Computed values

Within DFT (LDA), C₂₀H₁₂Br₂N₄O₄ in Cc, No. 9 is found to have a harmonic mean of the directional hole effective masses of 3.090 m_e.
Rb₂AuCuTe₂ in C2/m, No. 12 was studied in DFT-PBEsol, where its harmonic mean of the directional hole effective masses equals 0.336 m_e, its Hill-averaged shear modulus GH equals 3.88 GPa, its Hill-averaged Young's modulus equals 10.63 GPa, its isotropic Poisson ratio (VRH) equals 0.369 and its polycrystalline longitudinal elastic wave velocity vl equals 1.934 km/s.
In₂ScAl₂N₅ in I4̄m2, No. 119 was studied in r2SCAN+rVV10, where its harmonic mean of the directional hole effective masses equals 0.883 m_e.
C₆H₁₂Se₂ in P1̄, No. 2 (at a pressure of 0.5 GPa) was studied in r2SCAN+D3(BJ)-ATM (remark: doubtful), where its harmonic mean of the directional hole effective masses equals 3.837 m_e.
Within SCAN, silicon(IV) oxide (SiO₂) in P6₃22, No. 182 (ε = -3% along [11̄00], all other strain components zero) (remark: doubtful) is found to have a harmonic mean of the directional hole effective masses of 1.938 m_e.
Within DFT-PBEsol, Al3Sc2In2N7 in I4/mmm (+1.5% biaxial strain in the (001) plane, other dimensions held) is found to have a harmonic mean of the directional hole effective masses of 0.569 m_e, a strain energy per atom of 6.403 meV atom⁻¹ and an average in-plane stress (σxx + σyy)/2 (tensile > 0) of 6.479 GPa.
Within DFT-PBEsol, Rb₂GeClBr₅ in I4mm, No. 107 (in the Cs₂GeClBr₅ lattice) (remark: doubtful) is found to have a harmonic mean of the directional hole effective masses of 1.151 m_e.
AlBiO₃ in C2/m, No. 12 ((001) in-plane biaxial strain of +2%, no out-of-plane cell relaxation) was studied in DFT-r2SCAN (remark: doubtful), where its harmonic mean of the directional hole effective masses equals 2.155 m_e.